Simulation summary

## NH2NH adsorbed on Mo(110) precovered with 1.1 C6H6 per nm², 1.75 nm² cell
rev-vdW-DF2 results
net Bader charge of the adsorbate: -0.53 e
Δφ on adsorption: -0.37 eV
top harmonic vibrational frequency of the adsorbed species: 3336 cm^-1

## Zn4 supported on 4H-SiC(0001) with one H bonded to every surface Si atom, lowest-energy structure found, unreacted with the surface
r²SCAN+rVV10 results
remark: this method missed its lab check; a larger cell may hold a lower, longer shape
Eb/n relative to isolated adatoms (positive = attractive): 0.35 eV
binding energy of one atom to the rest of the adsorbed cluster, relative to an isolated adatom (positive if bound): 0.76 eV
E_form per atom (vs. bulk metal): 1.25 eV
Eb/n relative to isolated gas-phase atoms (positive = bound): 0.44 eV
splitting energy into 2-atom + 2-atom adsorbed clusters: 1.12 eV